[r2SCAN+rVV10] rubidium sodium cerium sulfide Rb4NaCe3S8 [#166]: Ce atomic magnetic moment μ(Ce) = 0.40 μ_B
[r2SCAN] FrCm2F8 [#12]: local magnetic moment on Cm = 6.04 μ_B
[r2SCAN] chromium titanium selenide CrTi4Se8 [#166]: Cr atomic magnetic moment μ(Cr) = 3.60 μ_B
[r2SCAN+rVV10] potassium neptunium chloride KNp2Cl8 [#2]: Np atomic magnetic moment μ(Np) = 3.31 μ_B
[r2SCAN] La-Y-Ag-Zn compound LaYAgZn [#99]: La atomic magnetic moment μ(La) = 0.09 μ_B
[r2SCAN] Sc-Co-Al compound Sc5CoAl4 [#123]: Co atomic magnetic moment μ(Co) = 1.47 μ_B
[r2SCAN+rVV10] rubidium bismuth neptunium selenide Rb3BiNp2Se6 [#12]: Np atomic magnetic moment μ(Np) = 3.76 μ_B
[r2SCAN+U] Na6MnO4 [P63mc]: Mn atomic magnetic moment μ(Mn) = 3.91 μ_B
[r2SCAN+U] AgMn3C4O12 [#155]: Ag atomic magnetic moment μ(Ag) = -0.03 μ_B, Mn atomic magnetic moment μ(Mn) = 4.05 μ_B
[r2SCAN] La-Ag-Ga compound La2AgGa [#123]: La atomic magnetic moment μ(La) = 0.11 μ_B
[r2SCAN] La4Rh [I41/amd]: La atomic magnetic moment μ(La) = 0.05 μ_B
[r2SCAN] Sc-Ru-In compound ScRu2In [#123]: Sc atomic magnetic moment μ(Sc) = -0.05 μ_B, Ru atomic magnetic moment μ(Ru) = 0.31 μ_B
[r2SCAN] antiperovskite PdNi3N: Ni atomic magnetic moment μ(Ni) = 0.53 μ_B, Pd atomic magnetic moment μ(Pd) = 0.25 μ_B, N atomic magnetic moment μ(N) = 0.08 μ_B
[r2SCAN+rVV10] cesium ytterbium gallium sulfide CsYbGaS3 [#63]: Yb atomic magnetic moment μ(Yb) = 0.16 μ_B
[r2SCAN+rVV10] C14H38N4NiO10 [#2]: Ni atomic magnetic moment μ(Ni) = 1.61 μ_B
[r2SCAN+U] rubidium tungsten fluoride RbWF6 [#2]: W atomic magnetic moment μ(W) = 0.44 μ_B